Simulation summary

Co8N (Fm-3m), (110)-oriented surface; r²SCAN; surface energy σ 2.3 J/m2
LaMn2PN (Cmcm); r²SCAN; modulus of elasticity in shear 81 GPa; modulus of elasticity in tension 194 GPa
La3Ga4 (Immm), (001)-oriented surface; the study of adsorption in HSE06 (starting from r²SCAN's structures); HSE06 ΔE_ads(O) -1.53 eV
CsCuS4 (P212121); a fit to the RPA's screening (on r²SCAN's bands); range-separation parameter 1.20 Å⁻¹